Calculated properties

Calculations on a neutral Zr-on-Sr antisite in Sr2ZrSnO6 (space group I4/m) (30-atom cell) with optB88-vdW (remark: doubtful: the moment doesn't fit the electron count, so bands are partly filled on this k-mesh) yield a cell spin magnetic moment of 1.113 Bohr magnetons and a maximum atom-resolved spin moment of 0.646 Bohr magnetons. With PW91, we obtain for a neutral Cu-on-Co antisite in CoCuAl2 (space group P4/mmm) (32-atom cell) (remark: doubtful) a cell spin magnetic moment of 0.919 Bohr magnetons. Calculations on a neutral V_N center (next to 1 In and 3 Y) in Al2InN6Y3 (space group P31m) (calculated in a cell of 36 atoms) with DFT (PBEsol) (remark: doubtful: the moment doesn't fit the electron count, so bands are partly filled on this k-mesh) yield a cell spin magnetic moment of 0.860 Bohr magnetons and a maximum atom-resolved spin moment of 0.067 Bohr magnetons. Calculations on a neutral Li_i center in 3C-carborundum (calculated in a cell of 54 atoms) with PBE+D3(BJ) (remark: doubtful) yield a cell spin magnetic moment of 0.104 Bohr magnetons and a maximum atom-resolved spin moment of 0.004 Bohr magnetons. With r2SCAN meta-GGA, we obtain for a Si_P center (8-fold site) in P4Sr3 (space group Cc) (1 in every 16 substituted) a cell spin magnetic moment of 0.998 Bohr magnetons and a maximum atom-resolved spin moment of 0.121 Bohr magnetons. Calculations on Ga substituting for Zn in Mg2ZnO3 (space group P-3m1) (1 in 4) with PBE+D3 (remark: doubtful) yield a cell spin magnetic moment of 0.106 Bohr magnetons and a maximum atom-resolved spin moment of 0.067 Bohr magnetons. Calculations on a P_S center (site 2 of 2) in GaIn3S2Se2 (space group P3m1) (1 in every 8 substituted) with r2SCAN+rVV10 (remark: doubtful: the moment doesn't fit the electron count, so bands are partly filled on this k-mesh) yield a cell spin magnetic moment of 0.556 Bohr magnetons and a maximum atom-resolved spin moment of 0.088 Bohr magnetons. With DFT (PBEsol), we obtain for a neutral H_i center in KMgP (space group Cmme) (-4.5% biaxial strain in the (110) plane of the ordered structure, 24-atom supercell) (remark: doubtful) a cell spin magnetic moment of 1 Bohr magnetons. With DFT (PBE), we obtain for a Ge_Al center (4-fold site) in theta-aluminium oxide (with 8.33% germanium) a cell spin magnetic moment of 0.969 Bohr magnetons and a maximum atom-resolved spin moment of 0.158 Bohr magnetons. Calculations on Pb substituting for In in ScInGa2O6 (space group R3) (1 in 4) with vdW-DF2 yield a cell spin magnetic moment of 0.946 Bohr magnetons and a maximum atom-resolved spin moment of 0.208 Bohr magnetons. Calculations on a neutral B vacancy in calcite-type GaBO3 (space group R-3c) (40-atom cell) with DFT (PBE) yield a cell spin magnetic moment of 3 Bohr magnetons and a maximum atom-resolved spin moment of 0.883 Bohr magnetons. With r2SCAN+rVV10, we obtain for a neutral V_Ba center in Ba2O6PbTi (space group P4mm) (calculated in a cell of 30 atoms) a cell spin magnetic moment of 0.000 Bohr magnetons and a maximum atom-resolved spin moment of 0.619 Bohr magnetons.